Simulation summary

Compound; Symmetry; System; Functional; Result
Au2LiZn4; R-3m; -; GGA-PBEsol; electrical resistivity at 300 K 9.0 micro-ohm cm
Zr4V3CrGe4; C2/m; pressure: 5 GPa; HSE06; calculated band-gap energy 0.00 eV